First-principles data

According to DFT-r2SCAN, Ba5Mg (space group P4/mmm) has a heat of formation of 0.01 eV/atom.

At the PET-MAD-S 1.6 (machine-learned potential) level, Li4SiGeS6 (space group Cm) shows a heat of formation of -1.13 eV/atom.

At the optB88-vdW level, CaIrGa₃ (space group I4mm, tetragonal) (remark: doubtful: it includes the strain energy of another functional's geometry) shows a heat of formation of -0.49 eV/atom.

According to DFT-HSE06, Sn₃GeSe₄ (space group P2/c, monoclinic) (remark: doubtful: it includes the strain energy of another functional's geometry) has a heat of formation of -0.31 eV/atom.

At the SG4 level, ScBiSb₂Se₆ (space group Cm, monoclinic) (remark: doubtful: it includes the strain energy of another functional's geometry) shows a heat of formation of -0.62 eV/atom.

According to DFT-PBEsol, HfAuZn4 (space group P6/mmm) has a heat of formation of -0.24 eV/atom.

According to DFT-PBEsol, Am₄As₃P (space group Pm3̄m, cubic) has a heat of formation of -1.19 eV/atom.

At the r2SCAN+D3(BJ) level, a sheet of Sn₄SSe₇ (space group Cm, monoclinic) (number of layers: 1) shows a heat of formation of -0.38 eV/atom.